crystal & symmetry & system & functional & energy of formation [eV/atom] \\
\hline
InNbO$_3$ (indium niobium oxide) & P1 & nonmagnetic calculation & r2SCAN & -2.30 \\
HOYb & F$\bar{4}$3m & - & r2SCAN+rVV10 & -2.27 \\
AcPo$_4$Ra$_4$Sb & I4/mmm & - & r2SCAN+rVV10 & -1.64 \\
Yb$_2$NiGe (ytterbium nickel germanide) & Amm2 & - & PBE & -0.49 \\